With LDA, we obtain for Mo4ReS9Te (Cm) a magnetization M of 0.0 μ_B/atom.
Calculations on IrCo2NiGa4 (R-3m) with r2SCAN+rVV10 yield a magnetization M of 0.3 μ_B/atom.
With PBEsol+SOC, we obtain for URu2Si2 (I4/mmm) (remark: not the ground state) a magnetization M of 0.2 μ_B/atom.
With r2SCAN, we obtain for the (001) surface of CoPt2 (Cmcm) (9.5 Å film) a magnetization M of 0.9 μ_B/atom.
Calculations on B1 NpSb with HSE06 yield a magnetization M of 1.9 μ_B/atom.
With HISS, we obtain for CoPdNi (C2/m) a magnetization M of 1.1 μ_B/atom.
With HSEsol, we obtain for a (11-20) slab of Ti2GaN (about 9 Å thick (on the ordered crystal's own axes), with Zr for the outermost Ti) a magnetization M of 0.0 μ_B/atom.
With optPBE-vdW, we obtain for the (110) facet of Co2PtCu2 (Immm) (6.3 Å film) a magnetization M of 0.7 μ_B/atom.
With HISS, we obtain for the (10-10) facet of RhPt2Zn (R-3m) (7.9 Å film) (remark: doubtful) a magnetization M of 0.5 μ_B/atom.
Calculations on the (100) surface of ScFeCo2Sb2 (Pmn21) (8.3 Å film) with PBEsol yield a magnetization M of 0.5 μ_B/atom.
With r2SCAN+D3(BJ), we obtain for the (110) facet of TiVRuSn (F-43m) (6.7 Å film) a magnetization M of 0.7 μ_B/atom.
With r2SCAN, we obtain for Co5Pd (P4/mmm) a magnetization M of 1.6 μ_B/atom.
Calculations on the (110) facet of TaRu2Fe (Fm-3m) (4.3 Å film) with LDA yield a magnetization M of 0.9 μ_B/atom.
With OFR2, we obtain for NdCo2As2 (I4/mmm) a magnetization M of 1.0 μ_B/atom.
With WC, we obtain for YFeCrSi2 (I-4m2) a magnetization M of 0.6 μ_B/atom.
Calculations on MnWIr6 (P-6m2) with HSE06 (remark: not the ground state) yield a magnetization M of 0.4 μ_B/atom.
Calculations on CoI2O6 (P21) with HSE12 yield a magnetization M of 0.3 μ_B/atom.
Calculations on FePd2Ni6 (C2/m) with HSE06 yield a magnetization M of 1.0 μ_B/atom.
Calculations on ErNi2Ge2 (I4/mmm) with LDA+U yield a magnetization M of 0.6 μ_B/atom.
Calculations on the (100) surface of Fe3Pt (I4/mmm) (5.5 Å film) with PBEsol (remark: doubtful) yield a magnetization M of 2.2 μ_B/atom.
With PBEsol, we obtain for the (100) facet of Fe2Pd8Au (C2/m) (13.2 Å film) a magnetization M of 0.8 μ_B/atom.
Calculations on K3TiCl6 (R-3) with PBEsol yield a magnetization M of 0.1 μ_B/atom.
Calculations on the (100) surface of UCoAs2 (P4/nmm) (7.8 Å film) with PBEsol yield a magnetization M of 0.4 μ_B/atom.
With rVV10, we obtain for VOBr2 (Immm) a magnetization M of 0.2 μ_B/atom.